{"formula": "diamond cubic silicon", "case": "Al at a substitutional site neighboring Al at a substitutional site, spin-polarized, total moment 0 μB at charge state 0 and 1 μB at charge state -1", "xc": "HISS", "mass-weighted lattice relaxation ΔQ between the 0 and -1 charge states [amu^½ Å]": 1.85, "maximum displacement of any atom between the q = 0 and q = -1 geometries [Å]": 0.23}
{"formula": "a single F adatom on Ag(110)", "xc": "DFT (PBEsol)", "remark": "not checked against measurements", "adsorption energy relative to the free atom (negative = bound) [eV]": -3.958}
{"formula": "aqueous oxidation of the Si-Si bond of Si(OH)3-SiH2PH2 (a cluster model of phosphorus-doped silicon) by HO2⁻", "case": "microsolvated by 3 additional H2O, c(etchant) = 1 mol/L, oxidation in multiple steps", "xc": "ωB97M-V/C-PCM//B3LYP-D4", "remark": "this method missed its lab check; the change with temperature is unreliable", "log10(k_Eyring/s⁻¹) per bond at 80 °C with 1 mol/L etchant": 7.6}
{"formula": "oxygen in-diffusion at the Mo/Si-terminated tetragonal MoSi2(110) surface", "case": "3 O adatoms per cell (5.6 per nm²), the least tightly bound one going from its lowest-energy absorbed state up to 2.15 Å deep to the lowest-energy one 2.15–4.3 Å deep, the rest staying on the surface", "xc": "RPBE + harmonic transition-state theory on rescaled rev-vdW-DF2 geometries and vibrations", "remark": "not checked against measurements; metastable, as a structure with another adatom moved lies lower", "log10 k (k in s⁻¹) at 200 °C": -16.0, "log10 k (k in s⁻¹) at 300 °C": -10.9, "log10 k (k in s⁻¹) at 400 °C": -7.4}
{"formula": "S diffusion along the Σ7 (21-30)[0001] symmetric tilt grain boundary in hcp Ru", "xc": "DFT (PBEsol)", "remark": "the same calculation in r2SCAN missed its lab check", "activation energy for diffusion along [0001] (including any defect formation energy) [eV]": 1.37}
{"formula": "outward migration of N at the Si-terminated (021) surface of C49-TiSi2", "case": "axes a < c < b, 1.2 N atoms/nm², from its most stable site up to 2.37 Å deep to that on the surface", "xc": "rev-vdW-DF2 + harmonic transition-state theory", "remark": "not checked against measurements; the real surface would probably be partly covered by its own adatoms", "log10 k (k in s⁻¹) at 200 °C": 3.6, "log10 k (k in s⁻¹) at 300 °C": 5.3, "log10 k (k in s⁻¹) at 400 °C": 6.4}
{"formula": "freestanding (0001)-oriented α-Al2O3 (corundum structure, R-3c) film 7 cation layers thick", "case": "1 substitutional Ga on Al sites per 78 Å² cell, cation layer 2, no adsorbates, 2×2 in-plane supercell, hkl relative to a 4.8 Å × 4.8 Å × 13.0 Å cell", "xc": "r2SCAN on r2SCAN+rVV10 geometries", "remark": "the same calculation in r2SCAN+rVV10 missed its lab check", "E(Ga at site) − E(Ga at mid-film), negative if favorable [eV per Ga]": 0.019}
{"formula": "the reaction CH3C(O)CHC(CH2)O* → CH3C(O)CHCCH2* + O* on Si-terminated IrSi(011) (axes b < a < c) precovered with 15.3 Si per nm²", "case": "1.57 nm² cell", "xc": "harmonic transition-state theory on r2SCAN+rVV10//rev-vdW-DF2", "remark": "the same calculation in rev-vdW-DF2 missed its lab check on clean surfaces' barriers; the surface itself rearranges; the barrier may be too high, as the path starts above the reactants' lowest state; the layer is metastable", "base-10 logarithm of the per-site reverse rate constant in s⁻¹ at 300 °C and unit coverages": -6.2}